Calculated properties

1. metathesis reaction PtH3F3 + BH3 → PtH4F2 + BH2F in the gas phase: ωB97X-D3(BJ) (remark: a species has a lower, rearranged form; a species is a high-lying triplet, not what would really form) reaction entropy ΔSr (298 K, 1 bar) 18.3 J/(mol K), ZPE contribution to the enthalpy of reaction -3.3 kJ mol⁻¹